Calculated properties

* an isolated pair of neutral Br and La atoms, lowest electronic state found, relative to the separate atoms: scalar-relativistic ωB97M-V (remark: not checked against measurements) energy relative to the separated atoms at R = 0.3 Å 11395.0 eV, energy relative to the separated atoms at R = 0.35 Å 7739.3 eV, energy relative to the separated atoms at R = 0.4 Å 5294.3 eV, energy relative to the separated atoms at R = 0.45 Å 3748.8 eV, energy relative to the separated atoms at R = 0.5 Å 2751.9 eV, energy relative to the separated atoms at R = 0.6 Å 1591.6 eV
* free pair of neutral argon and vanadium atoms, most stable electronic state found, E = 0 for the dissociated atoms: scalar-relativistic Hartree-Fock (remark: not checked against measurements) energy relative to the separated atoms at R = 0.5 Å 877.9 eV, energy relative to the separated atoms at R = 0.6 Å 524.5 eV, energy relative to the separated atoms at R = 0.7 Å 321.4 eV, energy relative to the separated atoms at R = 0.8 Å 196.2 eV, energy relative to the separated atoms at R = 0.9 Å 125.1 eV, energy relative to the separated atoms at R = 1 Å 84.46 eV
* free pair of neutral iron and palladium atoms, most stable electronic state found, E = 0 for the dissociated atoms: scalar-relativistic r²SCAN (remark: not checked against measurements) energy relative to the separated atoms at R = 0.7 Å 552.9 eV, energy relative to the separated atoms at R = 0.8 Å 316.3 eV, energy relative to the separated atoms at R = 0.9 Å 188.4 eV, energy relative to the separated atoms at R = 1 Å 115.0 eV, energy relative to the separated atoms at R = 1.1 Å 71.09 eV, energy relative to the separated atoms at R = 1.2 Å 44.10 eV
* an isolated pair of neutral S and As atoms, lowest electronic state found, relative to the separate atoms: scalar-relativistic MP2 (remark: not checked against measurements) energy relative to the separated atoms at R = 0.4 Å 1914.6 eV, energy relative to the separated atoms at R = 0.45 Å 1411.2 eV, energy relative to the separated atoms at R = 0.5 Å 1057.1 eV, energy relative to the separated atoms at R = 0.6 Å 582.2 eV, energy relative to the separated atoms at R = 0.7 Å 335.4 eV, energy relative to the separated atoms at R = 0.8 Å 206.8 eV